Computed values

r²SCAN+rVV10 run on a free-standing (111) film of 2 cation layers cut from polar orthorhombic (Pca21) ZrO2, polar axis c, in-plane lattice relaxed, with areas as cut, bare, faces named by its polarization as cut (remark: not checked against measurements; the film left that phase as it relaxed, and what it became depends on the search) finished: average cation Bader charge in cation layer 1 (counted from the positive polar surface) = 2.67 e, average cation Bader charge in cation layer 2 (counted from the positive polar surface) = 2.67 e
r²SCAN+rVV10 run on unsupported (001) nanosheet comprising 4 cationic layers of orthorhombic Pca21-HfO2, bulk P along [001], H2O surface density of 2 per 26 Å² on each of the two faces (remark: not checked against measurements; it may have no barrier to the lower form; only metastable) finished: average cation Bader charge in cation layer 1 (counted from the positive polar surface) = 2.66 e, average cation Bader charge in cation layer 2 (counted from the positive polar surface) = 2.66 e, average cation Bader charge in cation layer 3 (counted from the positive polar surface) = 2.67 e, average cation Bader charge in cation layer 4 (counted from the positive polar surface) = 2.68 e